| Crystal | Space group | Case | Method | Remark | Result |
|---|---|---|---|---|---|
| Mg12Zn2AlGa | P4/mmm | - | OFR2 | - | ΔHf 0.0 eV atom⁻¹ |
| Mn4Rh4CoIr3Si4 | P-43m | - | HSE06 | doubtful: it includes the strain energy of another functional's geometry | ΔHf -0.8 eV atom⁻¹ |
| Na3Li3Zn2NiO6 | P31m | - | r2SCAN | - | density 3.896 g/cm3; mean nearest-neighbour (NN) spacing 2.035 angstrom; lattice parameter a 5.683 angstrom; c 5.719 angstrom; mean interatomic distance between zinc and its 4 nearest neighbouring atoms 1.994 angstrom; mean interatomic distance between nickel and its 4 nearest neighbouring atoms 1.986 angstrom |
| Cd5Zn2Se7 | R3m | - | HSE06 | - | computed largest energy gap near the Fermi level 1.571 eV; computed energy gap between occupied and unoccupied states 1.571 eV |
| BeHgS2(110) surface | I-42d | 3.8 Å slab | HSE06 | - | computed band gap Eg 3.6 eV |
| AgCuAl6 | Fm-3m | - | WC | doubtful | average DOS within approximately ±0.4 eV of the Fermi level 0.386 states/eV per atom |
| CaHOAt(010) surface | C2/m | 6.2 Å slab | PBEsol | - | surface energy σ 0.4 J m⁻² |
| CdCl2-type CoCl2 | R-3m | sheet, 2 layers | r2SCAN+SOC | - | electron affinity 5.4 eV |
| Ti5Ru6Sb | Immm | - | HSE06 | doubtful: it includes the strain energy of another functional's geometry | ΔHf -0.9 eV atom⁻¹ |
| Zr3Pt2PdZn3(10-10) surface | P-62m | 18.6 Å slab | HSE06 | - | computed band gap Eg 0.0 eV |
| ordered Si1.5Ge0.5C(010) surface | Cm | 9.3 Å slab | vdW-DF3-opt2 | - | E_vac − EF 4.7 eV |
| SnGe2N4 | Fd-3m | V_N[0], relative to the pure elements, supercell of 28 atoms | r2SCAN+D3(BJ) | - | defect formation energy 2.3 eV |